Computed values

ZnTlLiSe2 in P3m1, Sb substitutional on Se (Sb_{Se}) (next to 1 Li and 3 Zn), sublattice concentration 1/12
functional: HSE
computed energy separation between the highest filled and lowest empty states: 0.000 eV

Co7Rh3 in Amm2, (110)-oriented surface, film 7.8 angstroms in thickness
functional: WC
average DOS within approximately ±0.2 eV of the Fermi level: 1.242 states/eV per atom
spin polarization near EF: -36.70 %
largest on-site spin moment: 1.934 μB

Al2Ta3Zr3C4 in P3m1, neutral Zr vacancy (V_{Zr}) (site 3 of 3), pure-element reservoirs, 36-atom supercell
functional: r2SCAN+SOC
E_f: 5.83 eV

Hf3Sc5N8 in R-3m
functional: r2SCAN+D3(BJ)-ATM
average DOS within approximately ±0.4 eV of the Fermi level: 0.188 states/eV per atom

Fe2TiSr3O9 in P-3m1, neutral Sr vacancy (V_{Sr}) (site 1 of 2), 45-atom supercell
functional: GGA-PBEsol
average DOS within approximately ±0.4 eV of the Fermi level: 0.282 states/eV per atom
spin polarization near EF: -18.43 %
total spin magnetic moment of the cell: 17.61 μB
largest on-site spin moment: 2.255 μB

Ni5GeAs2, (001) film, about 11 Å thick (on the ordered crystal's own axes)
functional: DFT-LDA
average DOS within approximately ±0.2 eV of the Fermi level: 0.607 states/eV per atom

Mo3B2 in P4/mbm, Mg substitutional on Mo (Mg_{Mo}) (12-fold site), sublattice concentration 1/18
functional: GGA-PBEsol
average DOS within approximately ±0.4 eV of the Fermi level: 0.489 states/eV per atom

Ga8Sr3 in P-1, neutral Sr vacancy (V_{Sr}) (14-fold site), 44-atom supercell
functional: v2-sregTM
average DOS within approximately ±0.4 eV of the Fermi level: 0.411 states/eV per atom

BiSrBa in P4/nmm
functional: GGA-PBEsol
computed band gap Eg: 0.00 eV

cubic strontium titanate, Rh substitutional on Sr (Rh_{Sr}), sublattice concentration 1/8
functional: r2SCAN+rVV10
remark: doubtful: the cell's symmetry or starting geometry may have kept it from a lower structure
total spin magnetic moment of the cell: 3 μB
largest on-site spin moment: 2.448 μB

HfTi2V2N5 in I4/mmm, (110) surface, 4.2 Å film
functional: HSE
remark: doubtful: it includes the strain energy of another functional's geometry
surface energy: 1.18 J/m²

Ni3Mo in P63/mmc, (10-10)-oriented surface, film 13.0 angstroms in thickness
functional: BEEF-vdW
E_vac − EF: 4.78 eV

ordered In0.25Ga0.75P0.25As0.75 in R3m, (11-20)-oriented surface, film 8.1 angstroms in thickness
functional: HSE
mean nearest-neighbor separation: 2.436 angstrom
film thickness (nucleus to nucleus): 7.121 angstrom
shortest interatomic distance: 2.346 angstrom

ZnCd2SeTe2 in Cmc21, (100)-oriented surface, film 6.6 angstroms in thickness
functional: HSE
IP: 6.05 eV

Al7NiTi4 in Immm
functional: GGA-PBEsol
volume: 15.0 A^3/atom

Pd4AuCu in P4/mmm, (101) surface, 10.7 Å film
functional: r²SCAN
mean nearest-neighbor separation: 2.643 angstrom
film thickness (nucleus to nucleus): 9.703 angstrom
shortest interatomic distance: 2.528 angstrom

zirconium monosulfide (ZrS) in P4/nmm, Bi substitutional on Zr (Bi_{Zr}), sublattice concentration 1/16
functional: r²SCAN
substitution energy E_sub: 3.69 eV

Ru6WTa in P4/mmm, neutral Ta vacancy (V_{Ta}), 32-atom supercell
functional: HSE12
average DOS within approximately ±0.4 eV of the Fermi level: 0.807 states/eV per atom

ordered Ba0.5Ca0.5HfO3 in Imm2, N substitutional on O (N_{O}) (site 2 of 3), sublattice concentration 1/18
functional: GGA-PBEsol
substitution energy E_sub: 5.53 eV

Al3AsSb2 in P63mc, neutral Sb self-interstitial (Sb_{i}), pure-element reservoirs, 48-atom supercell
functional: HSE
remark: doubtful: it includes the strain energy of another functional's geometry
E_f: 3.60 eV

rock-salt cadmium sulfide in Fm-3m, C substitutional on S (C_{S}), sublattice concentration 1/16
functional: GGA-PBEsol
lattice constant a: 5.377 angstrom
average distance from the dopant site to its 6 nearest neighbors: 2.466 angstrom
relative variation of the volume per atom: -1.116 %

Ir2ThGe2 in P4/nmm, neutral Th vacancy (V_{Th}), pure-element reservoirs, 40-atom supercell
functional: MACE-MPA-0 (machine-learned potential)
E_f: 4.53 eV

AuAgPd4Cr2 in I4/mmm
functional: r²SCAN
computed band gap Eg: 0.00 eV

NiCoGe4 in Fmmm, neutral Ge self-interstitial (Ge_{i}), 24-atom supercell
functional: GGA-PBEsol
average DOS within approximately ±0.4 eV of the Fermi level: 0.435 states/eV per atom

Ag2MgGeS4 in Pmn21
functional: HSE
computed maximum gap around the Fermi energy: 2.253 eV
computed energy separation between the highest filled and lowest empty states: 2.253 eV

cotunnite hafnium oxide, Co substitutional on Hf (Co_{Hf}), with 25% cobalt
functional: rSCAN
total spin magnetic moment of the cell: 1 μB
largest on-site spin moment: 1.088 μB

Al2TaTi in P4/mmm
functional: HSE12s
average DOS within approximately ±0.4 eV of the Fermi level: 0.459 states/eV per atom

ordered Hf1.5Zr0.5Pd in P4mm, (110)-oriented surface, film 4.6 angstroms in thickness
functional: HSE
E_vac − EF: 3.95 eV

MgSc3Pd2, (110) film, about 12 Å thick, with Cd for the outermost Mg
functional: r²SCAN
average DOS within approximately ±0.2 eV of the Fermi level: 0.805 states/eV per atom

Ca2Ru2O7 in Imma, Fe substituting for Ru (site 1 of 2), 1 in 8
functional: GGA-PBEsol
remark: doubtful
substitution energy E_sub: -0.42 eV

TlHCl2 in P21/m, 2D sheet, 1-layer
functional: HSE
conduction band minimum below the vacuum level: 3.12 eV

Ag2SiS3 in P21/c, Sb substitutional on S (Sb_{S}) (site 3 of 3), sublattice concentration 1/12
functional: GGA-PBEsol
remark: doubtful: the moment doesn't fit the electron count, so bands are partly filled on this k-mesh
total spin magnetic moment of the cell: 0.889 μB
largest on-site spin moment: 0.132 μB